Simulation summary

pristine Rh(111), surface Rh atom (bonded to 9 Rh, and to 2 C of the adsorbate; 0.2 Å above the adsorbate-free surface's top heavy atom; one of 2 alike) beside reacted dicobalt hexacarbonyl tert-butylacetylene (split into C10H10Co2O4 (on Rh) and 2 × CO (on Rh)), adsorbed at a surface density of 1.01 × 10¹⁴ per cm² by RPBE ΔSCF on r2SCAN+rVV10 geometries (remark: its lab check passed, but had no case like this; other products may be lower) -> binding energy of the Rh 3d5/2 photoemission line (zero at the Fermi level, calibrated using one measured line) 307.01 eV, ΔEB(Rh 3d5/2) relative to the substrate line -0.21 eV